Computed values

| Compound | Symmetry | Case | Method | Remark | Result |
|---|---|---|---|---|---|
| CaGe5(P2Se6)3 | Pc | gap: HSE06, wavelength: 589, thickness: 500 | an independent-particle absorption spectrum (r²SCAN+rVV10, shifted to HSE06's gap) | - | computed absorption onset offset E_onset − Eg 0.14 eV; RI at 589 nm 3.29; Δn(589 nm) 0.179 |
| DyS₂ | P2₁/c, #14 | - | an independent-particle absorption spectrum (r²SCAN+rVV10, shifted to HSE06's gap) | 4f levels left out | computed absorption onset offset E_onset − Eg 1.69 eV; Δn(589 nm) 0.839; RI at 589 nm 3.26 |
| MgGa(CN2)2(OH) | P1 | gap: HSE06, wavelength: 589, thickness: 500 | an independent-particle absorption spectrum (r²SCAN, shifted to HSE06's gap) | - | computed absorption onset offset E_onset − Eg 0.41 eV; RI at 589 nm 1.93; Δn(589 nm) 0.648 |
| Fe₅O₆ | P2₁, #4 | gap: HSE06, wavelength: 589, thickness: 30 | an independent-particle absorption spectrum (r²SCAN+U, shifted to HSE06's gap) | - | computed absorption onset offset E_onset − Eg 0.02 eV; RI at 589 nm 2.32; Δn(589 nm) 0.458 |
| GeO₂₀Sb₁₂ | I23, #197 | - | an independent-particle absorption spectrum (r²SCAN, shifted to HSE06's gap) | - | computed absorption onset offset E_onset − Eg 0.51 eV; Δn(589 nm) 0.000; RI at 589 nm 2.42 |
| LaMgZnNbN4 | P31 | - | an independent-particle absorption spectrum (r²SCAN, shifted to HSE06's gap) | - | computed absorption onset offset E_onset − Eg 0.51 eV; Δn(589 nm) 0.005; RI at 589 nm 2.64 |
| Bi₈F₆Si | C2/c, #15 | gap: HSE06, wavelength: 193, thickness: 500 | an independent-particle absorption spectrum (r²SCAN, shifted to HSE06's gap) | - | computed absorption onset offset E_onset − Eg 0.24 eV; RI at 193 nm 0.73; Δn(193 nm) 0.178 |
| Cu₃O₄P | P-3m1, #164 | - | an independent-particle absorption spectrum (r²SCAN, shifted to HSE06's gap) | - | computed absorption onset offset E_onset − Eg 0.55 eV; Δn(589 nm) 0.031; RI at 589 nm 2.31 |